We ran rev-vdW-DF2 on iodine transfer to the surface (SiH2I2* → SiH2I* + I*) on Si-terminated C54-TiSi2(111) with an initial Cl adatom density of 10.3 nm⁻² (1.36 nm² cell) (remark: this method missed its lab check on clean surfaces' barriers; the layer has a lower arrangement that the search missed; the barrier may be too high, as the path starts above the reactants' lowest state; the surface itself rearranges; counts from the reactant's rearranged layer; the top may be too high, as its layer is in a higher form than the reactant's; may include a further rebuilding of the surface; the clean surface was searched harder than the layer; no saddle was found on the path; it binds differently on the clean surface) and found that its adsorbate-induced change in the proposed pathway's maximum energy with respect to the clean surface (gas reference) is 1.97 eV.
When the surface reaction AlH(CH3)2(ads) → Al(CH3)2(ads) + H(ads) on IrAl(110) (Al/Ir termination, Al precoverage 3.9 nm⁻²) (1.02 nm² cell) is calculated with optB88-vdW//rev-vdW-DF2 (remark: the same calculation in rev-vdW-DF2 missed its lab check on clean surfaces' barriers; the clean surface was searched harder than the layer; no saddle was found on the path; the clean surface's value is doubtful), the adsorbate-induced change in the proposed pathway's maximum energy with respect to the clean surface (gas reference) is 0.91 eV.